First-principles data

Task: estimate the DD-RSH-CAM result for substitutional C on the O site (site 3 of 4) in O5TaV (space group Pnma, orthorhombic) (1 in 20).
Answer: calculated widest gap near the Fermi level 3.567 eV, calculated gap between filled and empty levels 3.567 eV and net spin moment of the cell 2 μB